First-principles data

compound, case, method, average DOS within approximately ±0.2 eV of the Fermi level [states/eV per atom], spin polarization ratio near the Fermi energy [%], largest atomic spin magnetic moment [μ_B]
SmCd2, "(10-10) film, about 9 Å thick, with In for the outermost Cd", r²SCAN, 1.674, 51.69, 5.535